1. As1 B1 Ba1 Ir2 (No. 107): r2SCAN DOS within ~0.2 eV of EF 0.274 states/eV per atom
2. GeSi4C (Imm2), +0.8% uniaxial strain along [010]: GFN1-xTB (tight binding) cell volume per atom 19 Å³/atom